DFT-PBEsol gives a 2D sheet of molybdenum diselenide (-1% in-plane biaxial strain) an EA of 3.78 eV.